Simulation summary

| formula | system | method | remark | result |
|---|---|---|---|---|
| a-InGaZnO (In:Ga:Zn = 2:3:1) | Zn atom (bonded to 5 O; to 4 O without the defect; 3.43 Å from the defect) at an O vacancy with one H 2.9 Å away (charge -1; as H on metal; the missing O was bonded to 2 In and 2 Ga; the metals nearest to the vacant site are Zn at 0.9 Å, In at 2.2 Å, In at 2.4 Å, Ga at 2.6 Å and Zn at 3.4 Å) | LAK on r²SCAN geometries | such values missed their lab check; a learned potential made the glass; metals trap two of the electrons, and in HSE06 such forms are almost never as stable as charge +1 | ⁶⁷Zn C_Q -23.7 MHz |
| amorphous Ga-Zn oxide (Ga:Zn = 1:5) | Zn atom (bonded to 3 O and 1 H; to 4 O without the defect; 1.76 Å from the defect) at an O vacancy holding one H (charge +1; as H on metal; the missing O was bonded to 1 Ga and 3 Zn; nearest metals Ga at 1.8 Å, Zn at 2.1 Å, Zn at 2.6 Å, Zn at 2.8 Å and Ga at 3.2 Å) | DFT (r2SCAN) | such values missed their lab check; a learned potential made the glass | ⁶⁷Zn C_Q 24.3 MHz; asymmetry parameter η of the electric field gradient tensor 0.17 |
| amorphous In-Zn oxide (In:Zn = 1:3) | Zn atom (bonded to 4 O; 3.89 Å from the defect) at interstitial H (charge -1; as a hydroxyl; nearest metals Zn at 2.4 Å, Zn at 2.4 Å, Zn at 2.7 Å, Zn at 2.8 Å and Zn at 2.9 Å) | HSE06 on r²SCAN geometries | such values missed their lab check; a learned potential made the glass; it may ionize in a larger cell; metals trap two of the electrons, and in HSE06 such forms are almost never as stable as charge +1; includes a lasting rearrangement of the glass | ⁶⁷Zn C_Q 23.4 MHz |
| a-InGaZnO (In:Ga:Zn = 2:1:3) | Zn atom (bonded to 3 O and 1 H; to 4 O without the defect; 1.68 Å from the defect) at an O vacancy holding one H (charge -1; as H on metal; the missing O was bonded to 1 In and 3 Zn; nearest metals In at 1.6 Å, Zn at 2.0 Å, Zn at 2.0 Å, Zn at 2.2 Å and Zn at 3.1 Å) | HSE06 on r²SCAN geometries | such values missed their lab check; a learned potential made the glass; it may ionize in a larger cell; metals trap two of the electrons, and in HSE06 such forms are almost never as stable as charge +1 | ⁶⁷Zn C_Q 31.0 MHz |
| a-InGaZnO (In:Ga:Zn = 1:3:6) | Zn atom (bonded to 4 O; 2.62 Å from the defect) at an O vacancy holding one H (charge -1; as H on metal; the missing O was bonded to 1 Ga and 3 Zn; nearest metals Zn at 1.5 Å, Ga at 1.7 Å, Zn at 2.0 Å, Zn at 2.3 Å and Ga at 3.5 Å) | HSE06 on r²SCAN geometries | such values missed their lab check; a learned potential made the glass; metals trap two of the electrons, and in HSE06 such forms are almost never as stable as charge +1 | ⁶⁷Zn C_Q 22.2 MHz |
| indium zinc oxide (amorphous, 1 In per 2 Zn) | Zn atom (neighbours O at 1.83, 1.88 and 1.99 Å; nearest metal Zn at 2.88 Å; 2.19 Å from the defect) at an O vacancy (charge +2; the missing O was bonded to 2 In and 1 Zn; nearest metals In at 2.1 Å, Zn at 2.2 Å, In at 2.3 Å, Zn at 2.6 Å and Zn at 3.2 Å) | DFT (r2SCAN) | such values missed their lab check; a learned potential made the glass | ⁶⁷Zn C_Q 50.0 MHz; asymmetry parameter η of the electric field gradient tensor 0.64 |
| indium zinc oxide (amorphous, 2 In per 1 Zn) | Zn atom (bonded to 4 O; 3.78 Å from the defect) at an O vacancy holding one H (charge +1; as H on metal; the missing O was bonded to 3 In; nearest metals In at 1.7 Å, In at 2.0 Å, In at 3.3 Å, Zn at 3.5 Å and In at 3.6 Å) | LAK on r²SCAN geometries | such values missed their lab check; a learned potential made the glass; includes a lasting rearrangement of the glass | ⁶⁷Zn C_Q 17.3 MHz |
| amorphous Ga-Zn oxide (Ga:Zn = 1:2) | Zn atom (bonded to 4 O; 2.72 Å from the defect) at interstitial H (charge -1; as a hydroxyl; nearest metals Zn at 2.5 Å, Ga at 2.5 Å, Zn at 2.6 Å, Zn at 2.7 Å and Zn at 3.0 Å) | DFT (r2SCAN) | such values missed their lab check; a learned potential made the glass; metals trap two of the electrons, and in HSE06 such forms are almost never as stable as charge +1; includes a lasting rearrangement of the glass | ⁶⁷Zn C_Q 30.4 MHz; asymmetry parameter η of the electric field gradient tensor 0.59 |
| indium zinc oxide (amorphous, 1 In per 5 Zn) | Zn atom (bonded to 4 O at 1.95 to 2.10 Å), defect-free, quenched sample 6 | DFT (r2SCAN) | such values missed their lab check; a learned potential made the glass; the sign means little, as η is near 1 | ⁶⁷Zn C_Q 16.5 MHz; asymmetry parameter η of the electric field gradient tensor 0.92 |
| amorphous Ga-Zn oxide (Ga:Zn = 5:1) | Zn atom (bonded to 6 O at 2.05 to 2.42 Å), defect-free, quenched sample 6 | DFT (r2SCAN) | such values missed their lab check; a learned potential made the glass | ⁶⁷Zn C_Q 10.7 MHz; asymmetry parameter η of the electric field gradient tensor 0.74 |
| gallium zinc oxide (amorphous, 1 Ga per 1 Zn) | Zn atom (bonded to 5 O at 1.94 to 2.38 Å), defect-free, quenched sample 8 | DFT (r2SCAN) | such values missed their lab check; a learned potential made the glass | ⁶⁷Zn C_Q 12.2 MHz; asymmetry parameter η of the electric field gradient tensor 0.87 |
| a-InGaZnO (In:Ga:Zn = 1:1:2) | Zn atom (bonded to 4 O; 3.79 Å from the defect) at an O vacancy (charge +2; the missing O was bonded to 2 In and 2 Zn; nearest metals Zn at 2.3 Å, In at 2.3 Å, In at 2.4 Å, Zn at 2.9 Å and Zn at 3.2 Å) | HSE06 on r²SCAN geometries | such values missed their lab check; a learned potential made the glass; includes a lasting rearrangement of the glass | ⁶⁷Zn C_Q -28.2 MHz |
| a-InGaZnO (In:Ga:Zn = 1:4:1) | Zn atom (bonded to 4 O; 3.70 Å from the defect) at an O vacancy holding two H (charge 0; as two H on metals; the missing O was bonded to 1 In, 1 Ga and 1 Zn; nearest metals Zn at 2.1 Å, Ga at 2.2 Å, In at 2.6 Å, Ga at 2.8 Å and Zn at 3.1 Å) | DFT (r2SCAN) | such values missed their lab check; a learned potential made the glass | ⁶⁷Zn C_Q 24.6 MHz; asymmetry parameter η of the electric field gradient tensor 0.78 |
| gallium zinc oxide (amorphous, 2 Ga per 1 Zn) | Zn atom (bonded to 4 O; 3.18 Å from the defect) at interstitial H (charge -1; as H on metal; nearest metals Zn at 1.6 Å, Ga at 1.8 Å, Ga at 2.9 Å, Zn at 3.1 Å and Zn at 3.2 Å) | DFT (r2SCAN) | such values missed their lab check; a learned potential made the glass; usually not the lowest form at this charge | ⁶⁷Zn C_Q -25.4 MHz; asymmetry parameter η of the electric field gradient tensor 0.69 |
| a-InGaZnO (In:Ga:Zn = 3:1:1) | Zn atom (bonded to 4 O; 2.29 Å from the defect) at an O vacancy (charge 0; the missing O was bonded to 2 In and 2 Zn; nearest metals Zn at 1.5 Å, In at 1.9 Å, In at 2.3 Å, Zn at 2.3 Å and Zn at 3.5 Å) | LAK on r²SCAN geometries | such values missed their lab check; a learned potential made the glass; it may ionize in a larger cell | ⁶⁷Zn C_Q 26.6 MHz |
| amorphous In-Zn oxide (In:Zn = 1:1) | Zn atom (bonded to 4 O at 1.91 to 2.01 Å), defect-free, quenched sample 5 | DFT (r2SCAN) | such values missed their lab check; a learned potential made the glass; the sign means little, as η is near 1 | ⁶⁷Zn C_Q -13.6 MHz; asymmetry parameter η of the electric field gradient tensor 0.96 |
| a-InGaZnO (In:Ga:Zn = 2:1:1) | Zn atom (bonded to 4 O; 3.75 Å from the defect) at interstitial H (charge +1; as a hydroxyl; nearest metals Ga at 2.4 Å, Ga at 2.6 Å, Ga at 2.8 Å, In at 3.1 Å and Zn at 3.1 Å) | HSE06 on r²SCAN geometries | such values missed their lab check; a learned potential made the glass | ⁶⁷Zn C_Q 29.8 MHz |
| amorphous In-Ga-Zn oxide (In:Ga:Zn = 2:1:2) | Zn atom (bonded to 4 O; 3.15 Å from the defect) at an O vacancy (charge +2; the missing O was bonded to 1 In and 3 Zn; nearest metals Zn at 1.9 Å, Zn at 2.4 Å, Zn at 2.4 Å, In at 2.6 Å and Zn at 3.1 Å) | HSE06 on r²SCAN geometries | such values missed their lab check; a learned potential made the glass; the sign means little, as η is near 1 | ⁶⁷Zn C_Q -14.7 MHz |
| amorphous In-Ga-Zn oxide (In:Ga:Zn = 3:2:1) | Zn atom (bonded to 4 O; 3.64 Å from the defect) at interstitial H (charge +1; as a hydroxyl; nearest metals In at 2.6 Å, In at 2.7 Å, In at 2.7 Å, Ga at 2.8 Å and In at 3.0 Å) | HSE06 on r²SCAN geometries | such values missed their lab check; a learned potential made the glass | ⁶⁷Zn C_Q 23.3 MHz |